Calculated properties

* tetragonal SnBa2 in I4/mmm: DFT-PBEsol crystal density 5.076 g/cc, cell length a 4.357 Å, mean bond length between the Sn site and its 8 nearest neighbours 3.536 Å